First-principles data

vdW-DF2 predicts that SrCa₃Rh₂Ag₂N₂ (Fmmm, #69) has a density of states within about 0.2 eV of the Fermi energy of 0.414 states/eV per atom.
mBEEF gives K2InBiI6 (R3) a hole effective mass (harmonic mean over directions) of 0.161 m₀.